Calculated properties

compound, space group, case, experiment, functional, result
Ca₂Nb₂O₇, "Fd3̄m, No. 227", "antimony-on-niobium substitution (Sb_Nb), 1 in 8", undoped Ca2Nb2O7 (phase not stated): band gap 4.3 eV (powder), RS-DDH, calculated largest spacing between adjacent energy levels near the Fermi level 3.388 eV; calculated E_LUMO − E_HOMO 3.388 eV
In₈As₇Sb, "P4̄m2, No. 115", -, -, HSE, calculated largest spacing between adjacent energy levels near the Fermi level 0.247 eV; calculated E_LUMO − E_HOMO 0.247 eV
Y₂NiZnO₆, "R3̄, No. 148", "aluminum-on-zinc substitution (Al_Zn), 1 in 4", -, HSE, calculated largest spacing between adjacent energy levels near the Fermi level 0.876 eV; calculated E_LUMO − E_HOMO 0.000 eV; total spin magnetic moment of the cell 1 Bohr magnetons; maximum local spin moment 0.509 Bohr magnetons
RbAgO₂, "Pmmm, No. 47", "neutral oxygen vacancy (V_O), 32-atom cell", -, HSE12, calculated largest spacing between adjacent energy levels near the Fermi level 1.500 eV; calculated E_LUMO − E_HOMO 1.500 eV